optB88-vdW//rev-vdW-DF2 run on surface step CH₃CH* + O* → CH₃C* + OH* on the (10-15) face of ruthenium (remark: not checked against measurements) finished: ΔE of reaction with adsorbates at infinite separation = -0.07 eV